| compound | space group | case | theory | result |
|---|---|---|---|---|
| GeSi₅C₅Sn | No. 156 | - | SevenNet-l3i5 (machine-learned potential) | bulk modulus 163 GPa |
| Pd | - | - | SCAN | density of states within about 0.2 eV of the Fermi energy 1.982 states/eV per atom; mean carrier speed at the Fermi energy 3.033 10⁵ m/s |
| potassium strontium antimonide K₅Sr₂Sb₃ | No. 139 | - | MACE-MPA-0 (machine-learned potential) | V/N 41.9 Å3/atom |
| WMoS3Se | Cm | +6.75% shear strain between [001] and [010] | GW (G0W0 from PBE) | theoretical Eg (direct) 2.094 eV |